(110) V2MoSi surface [No. 40], 9.6 Å thick film by HSE06 hybrid DFT -> computed Eg 0.0 eV
Zr6FeAs2 [No. 189], Sn atom occupying an As lattice site, substituted fraction x = 1/6 by DFT-LDA -> density of states N(E) averaged over approximately EF ± 0.4 eV 0.956 states/eV per atom
YSc2S3 [P-3m1] by HSE06 hybrid DFT -> density of states N(E) averaged over approximately EF ± 0.4 eV 0.434 states/eV per atom
(100) HfTaGe surface [No. 139], 7.7 Å thick film by r2SCAN meta-GGA -> mean NN distance 2.742 angstrom, slab thickness d between the centres of the outermost atoms 6.101 angstrom, shortest interatomic contact 2.715 angstrom
Li2SrO2 [No. 164] by HSE06 hybrid DFT -> computed Eg 5.8 eV
(11-20) MgB surface [No. 166], 7.8 Å thick film by DFT (PBEsol) -> work function 4.0 eV
Ra2ZrSnO6 [No. 225], K atom occupying a Ra lattice site, substituted fraction x = 1/8 by r2SCAN meta-GGA -> largest local magnetic moment (spin contribution) 0.046 μ_B
LaCo4B [No. 191] by DFT (PBEsol) -> a-axis lattice constant 5.058 angstrom, c-axis length 6.732 angstrom [lab value: a = 5.172 Å (CeCo4B type, 298 K)]